Computed values

| Crystal | Symmetry | Theory | Remark | E_form [eV/atom] |
|---|---|---|---|---|
| ScNbO4 | I41/a | HSE06 | - | -3.19 |
| hexagonal Mg3Rh2PdIn3 intermetallic | P-62m | r²SCAN | - | -0.46 |
| monoclinic AlLa2 intermetallic | C2/c | optB88-vdW | doubtful: it includes the strain energy of another functional's geometry | -0.20 |
| tetragonal ScTa3Nb4 intermetallic | P4/mmm | r²SCAN | - | 0.09 |